Formula, Symmetry, Method, Hyperbolic bandwidth [eV], Chroma C*, L* value, CIE a*, b* component in CIE L*a*b* color space, Smallest principal plasma frequency ħω_p [eV]
Ti2CF2, "R-3m, No. 166", r²SCAN+rVV10, 1.54, 17, 69, 1, 17, 0.09